First-principles data

crystal & space group & system & functional & remark & result \\
\hline
the aqueous cleavage of the Hf-N bond of Hf(NH2)3-NHHf(NH2)3 (a cluster model of a nitrogen-rich nitride of Hf) by HCl & - & 3 further explicit waters, etchant at 1 mol/L, its parts already together, a path on which the metal first binds the new group & r²SCAN-D4/SMD//B3LYP-D4 & this method missed its lab check; the vibrations don't confirm a saddle; includes the metal's uptake of water; the metal may hold too few waters; forms with a further bridge, which can be much lower, were left out & ΔG of TS1 for Hf-Cl bond formation at 25 °C with respect to the separate reactants -410.8 kJ mol⁻¹ \\
Ag cluster of 6 atoms on the hydroxylated α-Al$_2$O$_3$(0001) surface, with 15.3 bridging OH per nm² & - & lowest in energy among the heaped or upright isomers & r²SCAN+rVV10 & - & shortest Ag-Ag distance in the cluster 2.65 Å; d$_{min}$(O_surf) 2.33 Å; net Bader charge of the cluster -0.01 e; total Hirshfeld spin moment of the cluster 0.0 μ_B; cluster/support interaction energy with the isolated cluster kept at its adsorbed geometry (positive for attraction) 2.35 eV \\
the reaction BO* → B* + O* on Si-terminated NbSi2(10-12) & - & - & r²SCAN+rVV10//rev-vdW-DF2 & the same calculation in rev-vdW-DF2 missed its lab check & energy barrier for the surface reaction from the adsorbed initial state 0.72 eV \\
amorphous InGaZnO4 of low density (5.24 g/cm³) & - & O atom (bonded to 1 In, 1 Ga and 1 Zn; to 2 In, 1 Ga and 1 Zn without the defect; 2.83 Å from the defect) at an O vacancy (charge +2; the missing O was bonded to 1 In, 2 Ga and 1 Zn; nearest metals Ga at 1.9 Å, Ga at 2.0 Å, Zn at 2.1 Å, In at 2.5 Å and Zn at 3.7 Å) & r2SCAN meta-GGA & not checked against measurements; a learned potential made the glass; includes a lasting rearrangement of the glass; without the cell's charged background, about 0.2 eV higher per unit of positive charge; with the core hole its sign may differ & O 1s binding energy shift in the initial-state approximation, relative to the O mean in the pristine film 0.12 eV; initial-state oxygen 1s core-electron binding energy minus that of the same atom without the defect 0.14 eV \\
zircon-type ZrSiO$_4$ & - & hydrogen interstitial (H$_{\mathrm{i}}$), charge -1, atom: Zr with 8 O at 2.13 to 2.29 Å, 4.1 Å from the defect & r²SCAN ΔSCF & such values missed their lab check, which had only other elements & E$_B$(Zr 3d) − E$_B$(Zr 3d, perfect crystal) -0.55 eV; Zr 3d initial-state CLS vs. defect-free bulk -0.52 eV; final-state term of the Zr 3d CLS (referenced to the defect-free bulk) -0.03 eV \\
reaction RhCp(CO)2* → RhCp(CO)* + CO* on Rh(111) precovered with 10.2 O per nm² & - & surface cell area 1.57 nm² & harmonic transition-state theory on optB88-vdW//rev-vdW-DF2 & the same calculation in rev-vdW-DF2 missed its lab check on clean surfaces' barriers; may be too fast, as any rise to the separated fragments isn't counted & log10 of the forward rate coefficient in s⁻¹ at 200 °C 9.6; log10 of the forward rate coefficient in s⁻¹ at 300 °C 10.1; log10 of the forward rate coefficient in s⁻¹ at 400 °C 10.4; common logarithm of the reaction probability per surface collision from the gas phase at 300 °C, layer blocking not included 0.0 \\
polar orthorhombic HfO$_2$ with Zr substituting for 50% of the cations & - & stress-free, single Hf$_{16}$Zr$_{16}$O$_{64}$ special quasirandom structure, collective polarization reversal through the nonpolar tetragonal intermediate & DFT-LDA & not checked against measurements & polarisation switching barrier 56.9 meV per formula unit; ΔE between final and initial polarization states, E$_{final}$ − E$_{initial}$, with dopants kept on their original sites -0.1 meV per formula unit; spontaneous polarisation along c, taken as half the switched charge 56.7 μC/cm2 \\
single Fe atom on suspended single-layer 1T-PtSe$_2$ with one V_Se in the top face & - & - & HSE06+rVV10 on r²SCAN+rVV10 geometries & not checked against measurements; an electronic state is unsure; from below, a trap on the path costs more to leave; assumes that the spin changes freely; leaving the opening costs more & E$_b$(top→bottom) through the sheet, referenced to the landing site 1.88 eV; crossing barrier from the lower face to the upper face, with the landed adatom as initial state 0.78 eV \\
amorphous SiO2 with 4.1 OH per nm² & - & reaction O-H* + HfCp2Cl2 → O-Hf(C5H5)2Cl* + HCl (HfCp2Cl2 = dichlorobis(cyclopentadienyl)hafnium) at a full inhibitor layer of acetic acid (bound by AcOH + OH* → C2H3O2* + H2O; 3.4 per nm²), less one molecule per cell,, 1.45 nm² cell, gas at 10 Pa & transition-state theory on ωB97M-V//r²SCAN+rVV10 & not checked against measurements; an unconfirmed saddle; one patch of a glass that a learned potential made; the separated products may be too high; the slab has a lower form; with estimated vibrations & base-10 logarithm of the per-site net rate in s⁻¹ at 150 °C, assuming no competing reactions -2.6; base-10 logarithm of the per-site net rate in s⁻¹ at 250 °C, assuming no competing reactions -2.6; base-10 logarithm of the per-site net rate in s⁻¹ at 350 °C, assuming no competing reactions -2.5 \\
diamond cubic silicon & - & boron-vacancy complex (VSi–BSi), charge -1, spin 1, about C3v symmetry, nucleus: Si with 4 Si at 2.36 to 2.37 Å, 2.37 Å from the atom with the most spin, mean of 6 alike & PBEsol on HSE06 geometries & the isotropic part lacks core polarization & Si-29 contact hyperfine constant -8.70 MHz; ²⁹Si anisotropic HFCC A$_{aniso}$ (A∥ = A$_{iso}$ + 2A_aniso) -2.22 MHz \\
H-atom loss on electron ionization of gaseous Nb(O)H$_2$ (products: Nb(O)H⁺ + H + 2 e⁻) & - & - & r²SCAN-D4//ωB97X-D3(BJ) & not checked against measurements & reaction threshold energy from thermochemistry at 0 K 10.54 eV \\
amorphous indium-gallium oxide (3:1 In:Ga) & - & O atom (bonded to 3 In and 1 Ga; 3.52 Å from the defect) at interstitial H (charge -1; as a hydroxyl; nearest metals In at 2.4 Å, In at 2.5 Å, In at 2.6 Å, Ga at 2.9 Å and In at 2.9 Å) & r2SCAN meta-GGA & such values missed their lab check; a learned potential made the glass; it may ionize in a larger cell; metals trap two of the electrons, and in HSE06 such forms are almost never as stable as charge +1; the sign means little, as η is near 1 & C_Q (e²qQ/h) of ¹⁷O 1.92 MHz; electric field gradient asymmetry parameter 0.98 \\
a-In–Ga–Zn–O with cation ratio In:Ga:Zn = 4:2:3 & - & O atom (bonded to 2 In and 2 Zn; 3.10 Å from the defect) at an O vacancy (charge 0; the missing O was bonded to 2 In and 1 Ga; nearest metals Ga at 1.4 Å, In at 1.8 Å, In at 2.3 Å, Zn at 2.7 Å and Zn at 3.4 Å) & HSE06 on r²SCAN geometries & such values missed their lab check; a learned potential made the glass & C_Q (e²qQ/h) of ¹⁷O -2.00 MHz \\
CoSi$_2$(111) (bare, Si-Co-Si termination) & - & surface Si atom (bonded to 3 Co and 3 Si, and to O of the adsorbate; 0.1 Å below the adsorbate-free surface's top heavy atom) beside intact adsorbed EtCOOH, surface coverage 0.91 nm⁻² & PBEsol ΔSCF on r²SCAN+rVV10 geometries & its lab check passed, but had no case like this; at best metastable, as a reacted form is lower & Si 2p3/2 core-level binding energy relative to E$_F$ (calibrated against one experimental peak) 99.88 eV; Si 2p3/2 relative binding energy (substrate line set to zero) 0.30 eV \\
gaseous SiF2BrI & - & name: bromodifluoroiodosilane & binary-encounter-Bethe (BEB) theory on Hartree-Fock orbitals with an ωB97M-V threshold & not checked against measurements & total electron impact ionisation cross-section at 12 eV 0.429 Å²; total electron impact ionisation cross-section at 15 eV 2.02 Å²; total electron impact ionisation cross-section at 20 eV 4.66 Å²; total electron impact ionisation cross-section at 30 eV 8.46 Å²; total electron impact ionisation cross-section at 50 eV 11.5 Å²; total electron impact ionisation cross-section at 70 eV 12.0 Å² \\
clean (0001) surface of ruthenium & - & tricarbonyl(trimethylenemethane)ruthenium adsorbed on a full inhibitor layer of iodoethane (bound by EtI → C2H4* + I* + ½ H2; 2.5 per nm²), less one molecule per cell,, 1.57 nm² supercell & r²SCAN+rVV10 & the inhibitors move aside, over an unknown barrier & closest C···Ru contact, C of the molecule to Ru of the surface 2.18 Å; elevation of the precursor's Ru above the highest non-hydrogen atom of the undisturbed layer 0.1 Å; net QTAIM (Bader) charge of the adsorbed species -1.33 e \\
CH$_2$NH* → CHNH* + H* on the Mo/N-terminated β-Mo$_2$N(001) surface & - & - & RPBE//rev-vdW-DF2 & not checked against measurements & reaction energy with each species adsorbed separately 0.04 eV \\
Ti(N(CH3)2)2(NH)Cl adsorbed on N/Ti-terminated TiN(100) & - & - & rev-vdW-DF2 & - & Ti–Cl bond length in the adsorbate 2.46 Å \\
RuAl & Pm-3m & step along [011] on the Al-ended (100) surface, unreconstructed, one layer high, from the vicinal (5 -1 1) surface with terraces 10.5 Å wide, third lowest-energy edge termination in PBEsol at midway chemical potentials, whose least coordinated atom is Al with 7 neighbours, with 1 fewer Al atom per period than the crystal and its terraces would have, for the Al atom with 12 neighbours within 3.09 Å & DFT (PBEsol) & - & displacement Δz from the ideal bulk site along the outward normal of the vicinal surface -0.06 Å; average bond length change relative to bulk -1.0 % \\
clean (111) surface of copper & - & bis(cyclopentadienyl)cobalt adsorbed on a full inhibitor layer of acetic acid (bound by AcOH → C2H3O2* + ½ H2; 6.7 per nm²), less one molecule per cell,, 1.48 nm² supercell & r²SCAN+rVV10 & - & shortest distance from the molecule's H to an inhibitor's O 2.20 Å; elevation of the precursor's Co above the highest non-hydrogen atom of the undisturbed layer 1.7 Å; net QTAIM (Bader) charge of the adsorbed species 0.39 e \\
3C-silicon carbide & #216 & palladium replacing silicon (PdSi), growth conditions chosen to minimise the dopant's formation energy, chemical potentials of -0.73 eV (Pd) and -0.59 eV (Si) referenced to the elements & r²SCAN with HSE06 band edges & not checked against measurements & formation energy (charge +2, Fermi level at VBM) 3.69 eV; formation energy (charge +1, Fermi level at VBM) 4.43 eV; formation energy (charge 0, Fermi level at VBM) 5.66 eV; formation energy (charge -1, Fermi level at VBM) 7.42 eV; formation energy (charge -2, Fermi level at VBM) 10.23 eV; defect formation energy E^f for a mid-gap Fermi level 5.54 eV \\
anion fragmentation (AsH(OH)⁻ → AsH + OH⁻, gas phase) & - & - & ωB97M-V//ωB97X-D3(BJ) & not checked against measurements & E$_{diss}$ at 0 K 2.50 eV \\
H adatom on mixed NH$_2$/NH$_3$-terminated GaN(0001), 3:1 NH$_2$:NH$_3$ on the top Ga atoms & - & coverage of 0.95 nm⁻² & r²SCAN+rVV10 & a self-trapped state could be lower; the gap nearly closes, so it's sensitive to the cell and method; the slab has an unscreened polarization field & sum of the net atomic Bader charges over the adsorbate 0.46 e; E$_{vac}$(after adsorption) − E$_{vac}$(before adsorption) -0.67 eV; absolute value of the Hirshfeld magnetic moment on the adsorbate 0.00 μ_B \\
hydrolytic ring opening of the silicon nitride model cluster Si(OH)$_2$NH(SiH$_2$NH)$_2$ at the Si–N bond of Si(OH)$_2$-NH with H$_3$PO$_4$ assistance in aqueous solution & - & 3 added explicit waters, c(etchant) = 1 mol/L, along the associative path & PBE0-D3(BJ)/SMD//B3LYP-D4 & this method missed its lab check; the change with temperature is unreliable; ωB97M-V's Si-N barriers are far below those from measured etch rates & common logarithm of the transition-state theory (TST) rate per bond per second in 1 molar etchant at 80 °C 5.1; common logarithm of the transition-state theory (TST) rate per bond per second in 1 molar etchant at 160 °C 4.7 \\